Simulation summary

| Formula | Symmetry | Case | Method | Remark | Formation energy (EF = Eg/2) [eV] |
|---|---|---|---|---|---|
| Ba₃(VO)₂(PO₄)₄ | P1̄ | vanadium interstitial, in equilibrium with the host's decomposition products | r²SCAN with HSE06 band edges | further charges may be stable | 1.60 |